Simulation summary

At the r2SCAN meta-GGA level, BaSi (Cmcm) shows a density of 4.34 g/cm³, an energy above competing phases of -30 meV/atom, a cohesive energy of 3.88 eV/atom and a states at Fermi level of 0.24 per eV per atom. In the lab, BaSi (Cmcm) shows a density of 4.433 g/cm³ (X-ray).

At the r2SCAN+U level, MnLiP2O7 (P21) shows a formation energy of -2.44 eV per atom.

At the r2SCAN+rVV10 level, Al2Zr4S (Amm2) shows a volume of 20.1 Å³ per atom.

According to AMSET without the carriers' screening of phonons (r2SCAN's bands fitted to HSE06's, with spin-orbit coupling), As2OS2 (P-1) has a share of polar phonons in the pure crystal's scattering of electrons at 600 K of 88 %, a ratio of the best axis's peak power factor with electrons at 600 K by AMSET to the worst axis's at that doping of 541.2, a peak power factor with electrons at 600 K by AMSET along the best axis of 15.9 μW/(cm K²), a conductivity with 10¹⁹ electrons per cm³ at 600 K by AMSET of 11 S/cm and a mobility with 10¹⁹ electrons per cm³ at 600 K by AMSET of 7 cm²/(V s).

According to HSE06 hybrid DFT, AgGaTe2 (I-42d) (temperature: 300) has a lattice thermal conductivity along c at 300 K by the Boltzmann equation in HSE06 of 2.08 W/(m K). As measured, AgGaTe2 (I-42d) has a thermal conductivity of 1 W/(m K) (chalcopyrite, 300 K).

At the r2SCAN meta-GGA level, the (210) surface of InAg2Mg (Fm-3m) shows a work function of 4.10 eV.

At the anisotropic Eliashberg theory in r2SCAN level, LaScZn4 (P6/mmm) shows a superconducting temperature by anisotropic Eliashberg theory in r2SCAN of 1.1 K.

According to r2SCAN meta-GGA, triclinic CaGe2O5 has a lattice thermal conductivity in its best direction at 300 K by the Boltzmann equation in r2SCAN of 9.03 W/(m K).

According to r2SCAN+rVV10, BaLi2Te2 (P-3m1) has a shear modulus of 18 GPa and a Young's modulus of 45 GPa.

At the r2SCAN+rVV10 level, the (001) surface of Rb2S3 (Cmc21) (remark: may be polar) shows a surface energy of 0.42 J/m².

At the derived from AMSET without the carriers' screening of phonons (r2SCAN's bands fitted to HSE06's, with spin-orbit coupling), and from the phonons' Boltzmann equation (r2SCAN+rVV10) level, ordered Cd0.75Zn0.25Se (P-43m) shows a peak figure of merit with electrons at 600 K for the lattice scaled from 300 K of 0.105.

At the r2SCAN+rVV10 level, the (031) surface of TaI2Br2 (Immm) shows a surface energy of 0.15 J/m².

At the r2SCAN+rVV10 level, the (01-11) surface of Bi2Hg (P-3m1) shows a surface energy of 0.41 J/m².

According to r2SCAN with spin-orbit coupling, Ga2InAs3 (Cc) has a split-off energy of the valence edge in r2SCAN of 0.332 eV, a spin splitting at the valence edge in r2SCAN of 0.000 meV, a linear coefficient of the valence edge's spin splitting in r2SCAN of 0.13 eV Å, a share of Rashba's pattern in the valence edge's spins in r2SCAN of 65 % and a share of the valence edge's spins on one axis in r2SCAN of 98 %.

According to an optimally tuned hybrid (PBE-based, with a spin-orbit correction), Cd3Te2Se (Cc) has a calculated excess of the least direct gap over the band gap, by the optimally tuned hybrid of 0.00 eV.

At the r2SCAN with the gap of ABINIT's r2SCAN, with independent particles level, MoInO4 (Cmmm) (gap: own) shows a thickness for an optical density of 3 at 193 nm of 96 nm, a film's refractive index n at 193 nm of 2.01 and a film's extinction coefficient k at 193 nm of 1.10.

According to r2SCAN+rVV10, InZnAgTe3 (Cm) has a bulk modulus of 47 GPa.

At the r2SCAN meta-GGA level, Sr3Ta4O12 (Im-3m) shows a formation energy of -3.23 eV per atom.

At the Boltzmann equation in r2SCAN+rVV10, with As's mass set to 124.5 level, Ga2CuAsTe2 (I-4m2) (temperature: 300, mass of: As, mass: 124.5) shows a share of the lattice thermal conductivity that is tunnelling between modes at 300 K by the Boltzmann equation in r2SCAN, with one element's mass changed of 0.52 %, a share of the heat-carrying phonons' scattering that is by four-phonon collisions at 300 K by the Boltzmann equation in r2SCAN, with one element's mass changed of 15.1 %, a free path beyond which half of the heat is carried at 300 K by the Boltzmann equation in r2SCAN, with one element's mass changed of 204.7 nm, a lattice thermal conductivity along a at 300 K by the Boltzmann equation in r2SCAN, with one element's mass changed of 19.06 W/(m K), a lattice thermal conductivity along b at 300 K by the Boltzmann equation in r2SCAN, with one element's mass changed of 19.06 W/(m K) and a lattice thermal conductivity along c at 300 K by the Boltzmann equation in r2SCAN, with one element's mass changed of 12.29 W/(m K).

According to r2SCAN meta-GGA, the (20-21) surface of Al9Fe2Ba (P6/mmm) has a surface energy of 1.28 J/m².

At the Meep, on r2SCAN+rVV10 with the gap of HSE06 level, BiGeTe3 (P-31m) shows an efficiency of a flat lens's zone at 633 nm of 9.6 %.

According to r2SCAN meta-GGA, the (11-1) surface of Al2Ca6O (C2/m) has a surface energy of 0.72 J/m².

According to phonons alone in r2SCAN, at 300 K, V (Im-3m) has a mean free path of electrons at 300 K in r2SCAN, with any correction for spin-orbit coupling of 1.5 nm and a phonon-limited resistivity at 300 K in r2SCAN, with any correction for spin-orbit coupling of 27.69 μΩ cm.

At the r2SCAN meta-GGA level, TaCsSBr4 (C2) shows a bulk modulus of 9 GPa.

According to Boltzmann equation in r2SCAN, with Se's mass set to 32.1, Al2ZnSe4 (Fd-3m) (temperature: 300, mass of: Se, mass: 32.1) has a mean lattice thermal conductivity at 300 K by the Boltzmann equation in r2SCAN, with one element's mass changed of 8.43 W/(m K), a lattice thermal conductivity in its best direction at 300 K by the Boltzmann equation in r2SCAN, with one element's mass changed of 8.43 W/(m K), a lattice thermal conductivity in its worst direction at 300 K by the Boltzmann equation in r2SCAN, with one element's mass changed of 8.43 W/(m K), a ratio of the best direction's lattice thermal conductivity to the worst's at 300 K by the Boltzmann equation in r2SCAN, with one element's mass changed of 1.00, a mean lattice thermal conductivity with one isotope of each element at 300 K by the Boltzmann equation in r2SCAN, with one element's mass changed of 8.55 W/(m K) and a mean width of the phonons, as a share of their frequency, at 300 K by the Boltzmann equation in r2SCAN, with one element's mass changed of 1.85 %.

At the Boltzmann equation in r2SCAN level, NbScSr2O6 (P21/c) shows a share of the lattice thermal conductivity that is tunnelling between modes at 300 K by the Boltzmann equation in r2SCAN of 21.08 %, a ratio of the best direction's lattice thermal conductivity to the worst's at 300 K by the Boltzmann equation in r2SCAN of 1.07, a lattice thermal conductivity in r2SCAN at 300 K in the worst direction of 3.08 W/(m K), a mean width of the phonons, as a share of their frequency, at 300 K by the Boltzmann equation in r2SCAN of 3.21 % and a mean lattice thermal conductivity at 300 K by the Boltzmann equation in r2SCAN of 3.20 W/(m K).

According to r2SCAN+U, Li4NiP2O8 (P21/c) has a bulk modulus of 47 GPa.

According to derived from AMSET without the carriers' screening of phonons (r2SCAN's bands fitted to HSE06's, with spin-orbit coupling), and from the phonons' Boltzmann equation (r2SCAN+rVV10), ordered Mg0.5Cd0.5Se (P-4m2) has a peak figure of merit with holes at 300 K for the calculated lattice of 0.0212.

At the Slack's formula on r2SCAN's elastic constants level, ScY2N3 (P-3m1) shows a lattice thermal conductivity at 300 K by Slack's formula of 67.3 W/(m K).

At the HSE06, with r2SCAN's spin-orbit correction level, BaGe4O9 (P321) (wavelength: 193, thickness: 2000, diameter: 50, bias: 3, gap: HSE06, bands: semilocal, electron mobility: 66) (remark: with an input set by hand) shows a calculated band gap in the photodiode of 5.22 eV.

At the r2SCAN meta-GGA level, Os2Ge3 (Pbcn) shows a density of 12.90 g/cm³, an energy above competing phases of -4 meV/atom and a cohesive energy of 5.63 eV/atom. Experiment gives it a density of 12.82 g/cm³ (orthorhombic Ru2Ge3 type, X-ray density).

According to HSE06 hybrid DFT, AgInGeS4 (I-4) has a calculated band gap of 2.77 eV.